First-principles data

Compound & Space group & Case & Theory & Remark & Result \\
\hline
Al3 Ir1 & #194 & (0001) in-plane biaxial strain of -4.5%, no out-of-plane cell relaxation & r2SCAN & - & density of states N(E) averaged over approximately E$_{F}$ ± 0.2 eV 0.198 states/eV per atom; strain-induced change in total energy 102.0 meV atom⁻¹; average in-plane stress (σ$_{xx}$ + σ$_{yy}$)/2 (tensile > 0) -26.64 GPa \\
C1 N2 Nb1 Zr2 & #164 & - & PBEsol & - & density of states N(E) averaged over approximately E$_{F}$ ± 0.2 eV 0.307 states/eV per atom; G$_{VRH}$ 174.2 GPa; aggregate Young's modulus Y (VRH) 432.3 GPa; elastic tensor component C$_{11}$ 498.1 GPa; elastic tensor component C$_{12}$ 151.2 GPa; elastic tensor component C$_{13}$ 184.5 GPa \\
A15 Nb$_{3}$Ga & #223 & - & PBE & - & density of states N(E) averaged over approximately E$_{F}$ ± 0.2 eV 1.502 states/eV per atom \\
AuPd2In & P3m1 & - & r2SCAN & - & density of states N(E) averaged over approximately E$_{F}$ ± 0.2 eV 0.442 states/eV per atom; mean carrier speed at the Fermi energy 6.092 10⁵ m/s \\
beta-cobalt aluminide & - & - & PBEsol & - & density of states N(E) averaged over approximately E$_{F}$ ± 0.2 eV 0.402 states/eV per atom; orientationally averaged unscreened plasma frequency 4.015 eV; ρ × λ (directional average) 17.12 10⁻¹⁶ Ω m² \\
hexagonal close-packed rhenium & - & 7.5 GPa & r2SCAN & - & density of states N(E) averaged over approximately E$_{F}$ ± 0.2 eV 0.729 states/eV per atom; orientationally averaged unscreened plasma frequency 7.833 eV; ab-plane unscreened plasma frequency 7.179 eV; c-axis unscreened plasma energy 9.000 eV; ρ × λ (directional average) 5.962 10⁻¹⁶ Ω m²; ρ$_{0λ}$ within the basal plane 7.082 10⁻¹⁶ Ω m² \\
Al1 Cu2 Mo1 & #216 & - & PBEsol & - & density of states N(E) averaged over approximately E$_{F}$ ± 0.2 eV 0.967 states/eV per atom; mean carrier speed at the Fermi energy 2.373 10⁵ m/s; spin polarization P close to the Fermi level 12.85 %; largest on-site spin moment 0.695 Bohr magnetons; G$_{VRH}$ 37.48 GPa; aggregate Young's modulus Y (VRH) 104.3 GPa \\
Ga & Cmce & -1% uniaxial strain along [100] & PBEsol & - & density of states N(E) averaged over approximately E$_{F}$ ± 0.2 eV 0.205 states/eV per atom; mean carrier speed at the Fermi energy 7.937 10⁵ m/s; orientationally averaged unscreened plasma frequency 6.083 eV; ρ × λ (directional average) 16.57 10⁻¹⁶ Ω m² \\
Co1 Ni1 W2 & #47 & - & revPBE & - & density of states N(E) averaged over approximately E$_{F}$ ± 0.2 eV 0.668 states/eV per atom; mean carrier speed at the Fermi energy 3.935 10⁵ m/s \\
B11 TiAg & P4/nmm & - & PBE+rVV10L & - & density of states N(E) averaged over approximately E$_{F}$ ± 0.2 eV 0.472 states/eV per atom \\
rhombohedral antimony & #166 & - & LDA & doubtful & density of states N(E) averaged over approximately E$_{F}$ ± 0.2 eV 0.087 states/eV per atom \\
Cu2 Ta1 Ti1 & #187 & - & r²SCAN+SOC & - & density of states N(E) averaged over approximately E$_{F}$ ± 0.2 eV 0.960 states/eV per atom; mean carrier speed at the Fermi energy 2.713 10⁵ m/s \\
Ag3Sb & Pmm2 & - & r2SCAN & - & density of states N(E) averaged over approximately E$_{F}$ ± 0.2 eV 0.265 states/eV per atom; mean carrier speed at the Fermi energy 9.343 10⁵ m/s \\
SrAl2Ge2 & P-3m1 & on the lattice of CaAl2Ge2 & PBEsol & - & density of states N(E) averaged over approximately E$_{F}$ ± 0.2 eV 0.137 states/eV per atom; orientationally averaged unscreened plasma frequency 2.271 eV; ab-plane unscreened plasma frequency 2.504 eV; ρ × λ (directional average) 52.90 10⁻¹⁶ Ω m²; ρ$_{0λ}$ within the basal plane 45.90 10⁻¹⁶ Ω m² \\
Al2 C1 N1 Ti4 & #164 & - & WC & - & density of states N(E) averaged over approximately E$_{F}$ ± 0.2 eV 0.450 states/eV per atom \\
AlB2-type yttrium diboride & - & 12 GPa & PBE & - & density of states N(E) averaged over approximately E$_{F}$ ± 0.2 eV 0.324 states/eV per atom; mean carrier speed at the Fermi energy 5.974 10⁵ m/s \\